Computed values

According to DFT-PBE, Na2SiB3 (R-3m, No. 166) has an energy of formation of -0.02 eV per atom.
According to DFT-r2SCAN, LiReO3 (Pnma, No. 62) has an energy of formation of -1.85 eV per atom.
At the DFT-PBE level, TmAu3 (C2/m, No. 12) shows an energy of formation of -0.71 eV per atom.
At the r²SCAN+U level, Sr5La2V2O11 (I4/mmm, No. 139) shows an energy of formation of -3.12 eV per atom.
At the DFT-r2SCAN level, Mo4NiSiB2 (I4/mcm, No. 140) shows an energy of formation of -0.38 eV per atom.
According to DFT-r2SCAN, Mg2AlNbO6 (R32, No. 155) has an energy of formation of -3.01 eV per atom.
According to DFT-r2SCAN, NdNbO4 (C2/c, No. 15) has an energy of formation of -3.42 eV per atom.
At the r²SCAN+rVV10 level, Li2PtTe (F-43m, No. 216) shows an energy of formation of -0.66 eV per atom.
At the r²SCAN+U level, Co3MnO4 (R-3m, No. 166) shows an energy of formation of -1.41 eV per atom.
At the r²SCAN+D3 level, BaZn2BiSb (Pnma, No. 62) shows an energy of formation of -0.57 eV per atom.
According to rev-vdW-DF2, AgAuCl4 (P21/c, No. 14) has an energy of formation of -0.48 eV per atom.
At the DFT-PBEsol level, La3HfSb5 (P63/mcm, No. 193) shows an energy of formation of -1.07 eV per atom.
At the DFT-r2SCAN level, Sr2IrVO6 (Fm-3m, No. 225) shows an energy of formation of -2.45 eV per atom.
In experiments on BaSiO3 (P212121), the formation enthalpy is -1608 kJ/mol (orthorhombic). At the r²SCAN+rVV10 level, orthorhombic BaSiO3 shows an energy of formation of -3.27 eV per atom.
According to DFT-r2SCAN, ScIr3 (P4/mmm, No. 123) has an energy of formation of -0.60 eV per atom.
At the DFT-r2SCAN level, Ac2CuNiO5 (Cmmm, No. 65) shows an energy of formation of -2.45 eV per atom.
At the DFT-r2SCAN level, La2CuBr (R-3m, No. 166) shows an energy of formation of -0.84 eV per atom.
At the DFT-r2SCAN level, Sr2Mn2FeCuP4 (Pccm, No. 49) shows an energy of formation of -0.87 eV per atom.
At the DFT-r2SCAN level, Be14C5N3 (R-3m, No. 166) shows an energy of formation of -0.46 eV per atom.
At the DFT-r2SCAN level, FeVO3 (Pnma) shows an energy of formation of -2.15 eV per atom.
At the r²SCAN+rVV10 level, TlTaSe2 (P-6m2, No. 187) shows an energy of formation of -0.76 eV per atom.
At the r²SCAN+rVV10 level, Lu2MgSe4 (C2/m, No. 12) shows an energy of formation of -1.90 eV per atom.
According to r²SCAN+rVV10, Th(PO4)Cl (Pbcm, No. 57) has an energy of formation of -3.07 eV per atom.
According to r²SCAN+rVV10, W2Mo3Te6Cl6 (Cm, No. 8) has an energy of formation of -0.67 eV per atom.